{"compound": "Sr2LuMn2FeO9", "space_group": "P21/c", "method": "r2SCAN+U", "shear modulus [GPa]": 96, "Young's modulus [GPa]": 245}
{"compound": "Zn3MoO6", "space_group": "P-42_1m", "method": "r2SCAN", "energy of formation [eV/atom]": -1.77}
{"compound": "BaCrS3", "space_group": "P212121", "method": "r2SCAN", "volume [Å³/atom]": 27.2}
{"compound": "nitrogen(IV) oxide", "space_group": "Pnma", "system": "(201) surface plane", "method": "r2SCAN+rVV10", "remark": "perhaps lowered by a distortion", "surface energy [J/m2]": 0.17}